## C5H4N2O2 in P21/m, no. 11
r2SCAN+D3(BJ) results
remark: without LO-TO splitting
highest phonon wavenumber at q = 0 (without LO–TO splitting): 3244 cm-1

## Cs2NaVI6 in P-3m1
PBEsol results
second-order elastic constant C13: 2.01 GPa
second-order elastic constant C33: 12.97 GPa
second-order elastic constant C44: 1.56 GPa
ν_VRH: 0.301
polycrystalline longitudinal elastic wave velocity v_l: 1.827 km/s
polycrystalline transverse sound velocity: 0.974 km/s

## GeAsSe in Pnna, no. 52
LDA results
calculated minimum direct band gap: 1.400 eV

## Hf2MnSe3S3 in Cm, no. 8
PBEsol results
total magnetic moment per atom: 0.33 Bohr magnetons per atom